Calculated properties

formula & space group & method & mean electron effective mass [electron masses] \\
\hline
CrSrCsO$_4$ & P2$_1$/m, no. 11 & r2SCAN+U & 5.00 \\
Ti$_4$Ba$_3$O$_9$ & C2, no. 5 & r2SCAN+U & 3.50 \\
Sr$_3$O$_2$I$_2$ & C2/m, no. 12 & r2SCAN+rVV10 & 0.59 \\
MnV$_2$O$_{10}$P$_2$ & P2$_1$/c, no. 14 & r2SCAN+U & 11.00 \\
UBa$_2$K$_3$S$_6$ & C2/m, no. 12 & r2SCAN+rVV10 & 11.00 \\
Gd$_4$O$_4$Se$_3$ & Amm2, no. 38 & r2SCAN & 0.24 \\
Ba$_3$BP$_3$O$_{12}$ & Ibca, no. 73 & r2SCAN & 0.53 \\
CrCe$_2$Rb$_3$S$_6$ & C2/m, no. 12 & r2SCAN+rVV10 & 4.80 \\
AmFeCaNaO$_6$ & F$\bar{4}$3m, no. 216 & r2SCAN+U & 4.00 \\
Co$_3$OF$_5$ & P2$_1$, no. 4 & r2SCAN+U & 46.00 \\
BeLi$_2$B$_2$O$_5$ & C2/c, no. 15 & r2SCAN & 0.67 \\
InTmTl$_2$Br$_6$ & R3, no. 146 & r2SCAN+rVV10 & 1.50 \\